Calculated properties

AlGaNd2O6 [No. 14] by GW (G0W0 from r²SCAN) (remark: 4f levels left out) → calculated bandgap energy 6.88 eV
MoSi2-type Pd2Hf, (001) face by RPBE → Ead of H using RPBE -0.17 eV, ΔE_ads(CO) at the RPBE level -0.78 eV, RPBE adsorption energy of H relative to that of CO 0.61 eV
RbTlMg2F6 [Fm-3m] by r²SCAN → crystallographic density Dx 5.57 g/cm³, energy above the lowest-energy combination of other phases -1 meV/atom, cohesive energy Ec 4.46 eV per atom
Li2Si2O5 [No. 60], neutral vacant Si site (VSi) by r²SCAN → vacancy-induced change in total magnetic moment 0.00 μB
NiTiGe [No. 62], compare: structure by PBEsol against the same structure → PBEsol energy above the lower-energy polymorph reported for this attempt -5 meV/atom
ZrNF [No. 129] by r²SCAN+rVV10 → crystallographic density Dx 5.26 g/cm³, energy above the lowest-energy combination of other phases 86 meV/atom, cohesive energy Ec 6.69 eV per atom
Ga3Ni2Ba2Ge [No. 8] by r²SCAN → E_form -0.49 eV per atom
Fe2NiAs2Te4 [No. 14], without spin polarization by r²SCAN+rVV10 → average volume per atom 19.3 Å³/atom
Be2SiO4 [No. 82], neutral vacant Si site (VSi), in the silicon-rich limit by r²SCAN → formation energy E_f 14.07 eV
weberite-type Cd2Sb2O7, (001) face by r²SCAN+rVV10 → electron affinity χ from a semilocal functional 4.75 eV, semilocal ionization energy 6.29 eV
TlIr2P2 [No. 139] by r²SCAN+rVV10 → average volume per atom 19.8 Å³/atom
Sc2SrSe4 [No. 63] by r²SCAN+rVV10 → average volume per atom 24.5 Å³/atom
Ag2KSi2 [No. 139], (112) face by GGA-PBE → E_vac − EF 3.50 eV
rhombohedral UCaO4, element: O, temperature: 1200, vacancies: 2 by PET-OMat corrected by r²SCAN, by classical dynamics (remark: the mean slope of a curved Arrhenius plot) → Ea for O diffusion (2% O-site vacancies, DFT-corrected MLIP-MD) 0.32 eV
Pt5AgP [P4/mmm] by r²SCAN+rVV10 → E_form -0.22 eV per atom
Y2TlF7 [No. 65] by r²SCAN → magnetization M 0.00 Bohr magnetons per atom
VRuN [No. 156], (0001) face by r²SCAN+rVV10 → surface energy σ 2.27 J/m2
Ga2MgSe4 [No. 164], (0001) face by r²SCAN+rVV10 → electron affinity χ from a semilocal functional 4.42 eV, semilocal ionization energy 5.32 eV
Sc2CuCsO4 [No. 187] by r²SCAN+rVV10 → crystallographic density Dx 5.09 g/cm³, energy above the lowest-energy combination of other phases 107 meV/atom, cohesive energy Ec 5.84 eV per atom
Si: the Si(001) surface with 4 Ge added, structure 8e0dc8 by PBEsol → E − E_initial -2.51 eV
IrPS [No. 198] by r²SCAN → calculated direct gap Eg^dir 2.61 eV
TlBiAs2O8 [No. 82] by r²SCAN → E_form -1.27 eV per atom
nickel Σ5(310) tilt boundary with hafnium as a segregated impurity by GGA-PBE → work of separation W_sep 4.41 J/m2, E_seg -1.83 eV per solute, embrittling potency of the solute -1.04 eV per solute, segregation energy of the least strongly bound solute atom -1.83 eV
MoLiN2 [No. 160] by r²SCAN+rVV10 (remark: the magnetic order is undecided) → magnetization M 0.07 Bohr magnetons per atom